Simulation summary

copper tin bromide CuSnBr3 (space group C2/m) | r2SCAN+rVV10 | E_f -0.6 eV per atom